## a-InGaZnO4 (cooling rate 3 K/ps), Zn atom (bonded to 4 O; to 5 O without the defect; 2.12 Å from the defect) at an O vacancy (charge +2; the missing O was bonded to 2 In, 1 Ga and 1 Zn; nearest metals In at 2.0 Å, Zn at 2.1 Å, Ga at 2.3 Å, In at 2.8 Å and In at 2.8 Å)
LAK on r²SCAN geometries results
remark: such values missed their lab check; a learned potential made the glass; includes a lasting rearrangement of the glass; the sign means little, as η is near 1
quadrupole coupling C_Q of ⁶⁷Zn: -24.9 MHz

## amorphous In-Ga-Zn-O (In:Ga:Zn = 1:1:4), Zn atom (bonded to 4 O; 3.22 Å from the defect) at an O vacancy holding two H (charge 0; as two H on metals; the missing O was bonded to 4 Zn; nearest metals Zn at 1.9 Å, Zn at 2.0 Å, Zn at 2.1 Å, Zn at 2.1 Å and Zn at 3.7 Å)
LAK on r²SCAN geometries results
remark: such values missed their lab check; a learned potential made the glass; includes a lasting rearrangement of the glass
quadrupole coupling C_Q of ⁶⁷Zn: -20.0 MHz

## amorphous InZnO_x (In/Zn = 1/1), Zn atom (bonded to 4 O; 3.76 Å from the defect) at an O vacancy holding one H (charge -1; as H on metal; the missing O was bonded to 3 In and 1 Zn; nearest metals In at 1.7 Å, In at 2.3 Å, In at 2.5 Å, In at 2.5 Å and Zn at 3.5 Å)
HSE06 on r²SCAN geometries results
remark: such values missed their lab check; a learned potential made the glass; it may ionize in a larger cell; metals trap two of the electrons, and in HSE06 such forms are almost never as stable as charge +1
quadrupole coupling C_Q of ⁶⁷Zn: 26.0 MHz

## amorphous In-Ga-Zn oxide (In:Ga:Zn = 2:3:1), Zn atom (bonded to 4 O; 2.24 Å from the defect) at an O vacancy holding one H (charge +1; as H on metal; the missing O was bonded to 1 In, 2 Ga and 1 Zn; nearest metals Ga at 2.0 Å, Ga at 2.2 Å, Zn at 2.2 Å, In at 2.6 Å and Ga at 2.9 Å)
r2SCAN results
remark: such values missed their lab check; a learned potential made the glass; includes a lasting rearrangement of the glass
quadrupole coupling C_Q of ⁶⁷Zn: -28.7 MHz
field-gradient asymmetry η: 0.34

## amorphous GaZnO_x (Ga/Zn = 1/5), Zn atom (bonded to 4 O; 2.96 Å from the defect) at interstitial H (charge +1; as a hydroxyl; nearest metals Zn at 2.6 Å, Zn at 2.7 Å, Zn at 2.8 Å, Zn at 3.0 Å and Zn at 3.0 Å)
r2SCAN results
remark: such values missed their lab check; a learned potential made the glass; includes a lasting rearrangement of the glass
quadrupole coupling C_Q of ⁶⁷Zn: 18.8 MHz
field-gradient asymmetry η: 0.07

## amorphous In-Ga-Zn-O (In:Ga:Zn = 2:1:2), Zn atom (bonded to 4 O at 1.91 to 1.99 Å), melt-quench model no. 2, without defects
r2SCAN results
remark: such values missed their lab check; a learned potential made the glass
quadrupole coupling C_Q of ⁶⁷Zn: -16.4 MHz
field-gradient asymmetry η: 0.19

## amorphous In-Ga-Zn-O (In:Ga:Zn = 3:1:2), Zn atom (bonded to 4 O at 1.92 to 2.02 Å), melt-quench model no. 1, without defects
r²SCAN with semicore states results
remark: such values missed their lab check; a learned potential made the glass; the sign means little, as η is near 1
quadrupole coupling C_Q of ⁶⁷Zn: -11.8 MHz

## amorphous InZnO_x (In/Zn = 1/5), Zn atom (bonded to 5 O; 2.34 Å from the defect) at interstitial H (charge -1; as a hydroxyl; nearest metals Zn at 2.3 Å, Zn at 2.3 Å, Zn at 2.6 Å, Zn at 2.7 Å and Zn at 2.9 Å)
HSE06 on r²SCAN geometries results
remark: such values missed their lab check; a learned potential made the glass; it may ionize in a larger cell; metals trap two of the electrons, and in HSE06 such forms are almost never as stable as charge +1
quadrupole coupling C_Q of ⁶⁷Zn: 19.2 MHz

## amorphous In-Ga-Zn-O (In:Ga:Zn = 2:1:3), Zn atom (bonded to 4 O at 1.91 to 2.08 Å), melt-quench model no. 1, without defects
LAK on r²SCAN geometries results
remark: such values missed their lab check; a learned potential made the glass
quadrupole coupling C_Q of ⁶⁷Zn: -18.3 MHz

## amorphous In-Ga-Zn oxide (In:Ga:Zn = 1:3:6), Zn atom (bonded to 5 O; 3.60 Å from the defect) at an O vacancy holding two H (charge 0; as two H on metals; the missing O was bonded to 1 In, 1 Ga and 2 Zn; nearest metals Ga at 1.8 Å, Zn at 1.8 Å, Zn at 2.5 Å, In at 2.9 Å and Zn at 3.5 Å)
HSE06 on r²SCAN geometries results
remark: such values missed their lab check; a learned potential made the glass; includes a lasting rearrangement of the glass
quadrupole coupling C_Q of ⁶⁷Zn: 5.2 MHz

## amorphous In-Ga-Zn oxide (In:Ga:Zn = 2:2:1), Zn atom (bonded to 5 O; 2.46 Å from the defect) at interstitial H (charge -1; as a hydroxyl; nearest metals Zn at 2.5 Å, Ga at 2.5 Å, In at 2.7 Å, Ga at 2.8 Å and Ga at 2.8 Å)
r2SCAN results
remark: such values missed their lab check; a learned potential made the glass; metals trap two of the electrons, and in HSE06 such forms are almost never as stable as charge +1
quadrupole coupling C_Q of ⁶⁷Zn: 15.6 MHz
field-gradient asymmetry η: 0.33

## amorphous In-Ga-Zn-O (In:Ga:Zn = 2:1:1), Zn atom (bonded to 5 O at 1.93 to 2.28 Å), melt-quench model no. 3, without defects
r²SCAN with semicore states results
remark: such values missed their lab check; a learned potential made the glass
quadrupole coupling C_Q of ⁶⁷Zn: -20.2 MHz

## amorphous In-Ga-Zn-O (In:Ga:Zn = 5:1:6), Zn atom (bonded to 5 O at 1.94 to 2.25 Å), melt-quench model no. 1, without defects
r2SCAN results
remark: such values missed their lab check; a learned potential made the glass
quadrupole coupling C_Q of ⁶⁷Zn: 13.1 MHz
field-gradient asymmetry η: 0.47

## amorphous InZnO_x (In/Zn = 1/3), Zn atom (bonded to 4 O at 1.88 to 2.17 Å), melt-quench model no. 1, without defects
HSE06 on r²SCAN geometries results
remark: such values missed their lab check; a learned potential made the glass; the sign means little, as η is near 1
quadrupole coupling C_Q of ⁶⁷Zn: -36.6 MHz

## amorphous In-Ga-Zn-O (In:Ga:Zn = 5:1:3), Zn atom (bonded to 3 O; to 4 O without the defect; 2.38 Å from the defect) at an O vacancy (charge +2; the missing O was bonded to 1 Ga and 2 Zn; nearest metals Zn at 2.4 Å, Ga at 2.5 Å, Zn at 2.7 Å, Zn at 3.0 Å and Zn at 3.4 Å)
LAK on r²SCAN geometries results
remark: such values missed their lab check; a learned potential made the glass; includes a lasting rearrangement of the glass
quadrupole coupling C_Q of ⁶⁷Zn: 57.6 MHz

## amorphous In-Ga-Zn oxide (In:Ga:Zn = 1:1:2), Zn atom (bonded to 4 O; 3.20 Å from the defect) at interstitial H (charge -1; as H on metal; nearest metals Zn at 1.8 Å, In at 1.9 Å, Zn at 2.9 Å, Ga at 3.0 Å and Zn at 3.2 Å)
HSE06 on r²SCAN geometries results
remark: such values missed their lab check; a learned potential made the glass; usually not the lowest form at this charge; the sign means little, as η is near 1
quadrupole coupling C_Q of ⁶⁷Zn: -23.5 MHz